First-principles data

crystal & case & method & remark & lower limit of log10 of the uptake rate on oxidised Cu over that on SiO2 (150 °C) & upper limit of log10 of the uptake rate on oxidised Cu over that on SiO2 (150 °C) \\
\hline
(100)-oriented Cu2O carrying 5.6 OH/nm² in bridge sites (simulating copper's native oxide) relative to an amorphous SiO2 substrate carrying 4.1 OH/nm² & initial uptake of Hf(NO3)4 with no inhibitor, precursor at 10 Pa & transition-state theory on optB88-vdW//r²SCAN+rVV10 (no better than guessing on published processes) & r2SCAN+rVV10 missed its lab check on sticking probabilities; first steps on ideal surfaces, not a film's selectivity; one patch of a glass that a learned potential made; the limits are for a further step that takes 1 s or no time; the slab has a lower form; this approach missed its lab check on selectivity & 0.0 & 1.5 \\